Al2Ca3Sb4 in C2/c / r²SCAN+rVV10 / first-neighbor distance r(Al–Sb): 2.64 Å / first-neighbor distance r(Ca–Sb): 3.08 Å
C8H10FeO4 in P-1 / r²SCAN+rVV10 / first-neighbor distance r(H–C): 1.09 Å / first-neighbor distance r(C–O): 1.25 Å / first-neighbor distance r(Fe–O): 1.98 Å
Y7RuS5 in Cmc21 / DFT-r2SCAN / first-neighbor distance r(Y–S): 2.71 Å / first-neighbor distance r(Y–Ru): 2.76 Å
Ti3V3C in Fd-3m / DFT-r2SCAN / first-neighbor distance r(Ti–C): 2.16 Å / nearest-neighbour V–V distance: 2.49 Å
CrCo2Zn in P4/mmm / DFT-r2SCAN / first-neighbor distance r(Cr–Co): 2.45 Å / first-neighbor distance r(Co–Zn): 2.53 Å
Sr2Cu4Ga3Ge in P-4m2 / DFT-r2SCAN / first-neighbor distance r(Cu–Ga): 2.46 Å / first-neighbor distance r(Cu–Ge): 2.52 Å / first-neighbor distance r(Sr–Cu): 3.28 Å
Ba2PO4I in P2_1/c / DFT-r2SCAN / first-neighbor distance r(P–O): 1.53 Å / first-neighbor distance r(Ba–O): 2.63 Å / first-neighbor distance r(Ba–I): 3.63 Å
FeMo2Ti8 in C2/m / DFT-r2SCAN / first-neighbor distance r(Ti–Fe): 2.40 Å / first-neighbor distance r(Ti–Mo): 2.60 Å
ZnAuBa in P-6m2 / DFT-r2SCAN / first-neighbor distance r(Au–Zn): 2.67 Å / first-neighbor distance r(Ba–Au): 3.50 Å
Sc6Mg5Ag in Cmmm / DFT-r2SCAN / first-neighbor distance r(Sc–Ag): 3.00 Å / first-neighbor distance r(Sc–Mg): 3.05 Å
AuRhNi2 in P4/mmm / DFT-r2SCAN / first-neighbor distance r(Ni–Rh): 2.56 Å / first-neighbor distance r(Ni–Au): 2.71 Å
Zn5Pt in Cmmm / DFT-r2SCAN / nearest-neighbour Zn–Zn distance: 2.68 Å / first-neighbor distance r(Pt–Zn): 2.69 Å
CoP4 in P2_1/c / DFT-r2SCAN / nearest-neighbour P–P distance: 2.20 Å / first-neighbor distance r(Co–P): 2.27 Å
Al2Fe4Y3 in P-1 / DFT-r2SCAN / nearest-neighbour Fe–Fe distance: 2.56 Å / first-neighbor distance r(Fe–Al): 2.63 Å / first-neighbor distance r(Y–Fe): 3.06 Å
ThPbI6 in P-31c / r²SCAN+rVV10 / first-neighbor distance r(Th–I): 3.07 Å / first-neighbor distance r(Pb–I): 3.21 Å
AlFeMgO4 in Imma / r²SCAN+U / first-neighbor distance r(Fe–O): 1.88 Å / first-neighbor distance r(Al–O): 1.90 Å / first-neighbor distance r(Mg–O): 2.03 Å
type-II clathrate Si in Fd-3m / DFT-r2SCAN / nearest-neighbour Si–Si distance: 2.34 Å
W2V3Fe3Li4O16 in P1 / r²SCAN+U / first-neighbor distance r(Li–O): 1.81 Å / first-neighbor distance r(W–O): 1.81 Å / first-neighbor distance r(Fe–O): 1.93 Å / first-neighbor distance r(V–O): 1.93 Å
Al2Au2MgBa in P-3m1 / DFT-r2SCAN / first-neighbor distance r(Au–Al): 2.60 Å / first-neighbor distance r(Mg–Al): 2.94 Å / first-neighbor distance r(Ba–Au): 3.65 Å
TaCuSr2O6 in Fm-3m / DFT-r2SCAN / first-neighbor distance r(Cu–O): 1.97 Å / first-neighbor distance r(Ta–O): 1.97 Å / first-neighbor distance r(Sr–O): 2.78 Å
In2ZnPt2PdHf3 in Amm2 / DFT-r2SCAN / first-neighbor distance r(Pd–Zn): 2.56 Å / first-neighbor distance r(Pd–In): 2.68 Å / first-neighbor distance r(Pt–Zn): 2.69 Å / first-neighbor distance r(Hf–Pt): 2.76 Å
Cr2W3V4 in C2/m / DFT-r2SCAN / first-neighbor distance r(V–Cr): 2.54 Å / first-neighbor distance r(W–Cr): 2.58 Å / first-neighbor distance r(V–W): 2.62 Å
SnInBa2 in P2_1/m / DFT-r2SCAN / first-neighbor distance r(In–Sn): 3.02 Å / first-neighbor distance r(Ba–Sn): 3.65 Å
Cd2As2PI in C2/c / r²SCAN+rVV10 / first-neighbor distance r(As–P): 2.32 Å / first-neighbor distance r(Cd–P): 2.57 Å / first-neighbor distance r(Cd–I): 3.02 Å